formula  symmetry  method  result  experiment
OsO2  Pa-3  r²SCAN  formation energy -0.97 eV per atom  OsO2 (tetragonal, P42/mnm): formation enthalpy -294.6 kJ/mol (298 K)
KTlC4  P-3m1  r2SCAN, from the optical spectrum  plasma energy of the free electrons 3.16 eV  -